Calculated properties

| Crystal | Space group | Functional | ΔEf [eV per atom] |
|---|---|---|---|
| AlGa2InO6 | Cm | SevenNet-0 (machine-learned potential) | -2.07 |
| InN6Sc5 | P-3m1 | MACE-MPA-0 (machine-learned potential) | -1.58 |